With GW (G0W0@r2SCAN), we obtain for ordered Mg₀.₅Cd₀.₅S₀.₅Se₀.₅ (P3m1, #156) (+3% biaxial strain in the (0001) plane) a computed VBM–CBM gap of 2.59 eV.
With PBEsol, we obtain for Au₃Rb₂Cs (P4/mmm, #123) a G_VRH of 8.58 GPa, an isotropic Young's modulus in the Voigt–Reuss–Hill (VRH) scheme of 21.81 GPa, an elastic modulus C11 of 23.64 GPa, an elastic modulus C12 of 12.03 GPa and an elastic modulus C13 of 12.28 GPa.
Calculations on Rb2GeCl2Br4 (C2/m) with r2SCAN yield a computed VBM–CBM gap of 1.27 eV.
Calculations on Ga₃NP₂ (I4̄m2, #119) (-1% uniaxial strain along [001]) with LDA (VWN) yield a computed minimum direct band gap of 0.260 eV.
Calculations on Ga₅Hf (Cmmm, #65) with HSE06 yield a volume of 17.4 Å³/atom.
Calculations on MgZn6O7 (Imm2) with PBEsol yield a directionally averaged hole effective mass (harmonic mean) of 0.541 m_e, a G_VRH of 40.40 GPa, an isotropic Young's modulus in the Voigt–Reuss–Hill (VRH) scheme of 110.6 GPa, a Poisson's ratio ν_H in the Hill approximation of 0.369, a polycrystalline longitudinal sound velocity of 6.048 km s⁻¹ and a shear sound speed (polycrystalline) of 2.755 km s⁻¹.
Calculations on ordered BaMgSi₀.₅Ge₀.₅ (Pmc2₁, #26) with TASK yield a directionally averaged hole effective mass (harmonic mean) of 0.307 m_e.
Calculations on ordered Cd₀.₂Zn₀.₈Se (I4̄m2, #119) with PBEsol (remark: without LO-TO splitting) yield a top zone-centre optical mode of 234 cm⁻¹.
Calculations on YAuSn (P63mc) with SevenNet-l3i5 (machine-learned potential) (remark: without LO-TO splitting) yield a top zone-centre optical mode of 148 cm⁻¹.
With PET-OMat-S (machine-learned potential), we obtain for Mo₃Nb₅ (P4/mmm, #123) (at 3 GPa) (remark: without LO-TO splitting) a top zone-centre optical mode of 253 cm⁻¹.
With PBEsol, we obtain for PdPtAgTa (I4̄m2, #119) a bulk resistivity at room temperature of 45.1 μΩ·cm.
With HSE06, we obtain for In₂Se (R3̄m, #166) a volume of 27.8 Å³/atom.